With PBEsol, we obtain for the α-cristobalite silicon(IV) oxide(001) surface (P41212) (thickness t = 7.0 Å) a surface energy γ of 2.04 J m-2. Experiment gives SiO2 (phase not stated) a mean surface energy of 0.3 J/m².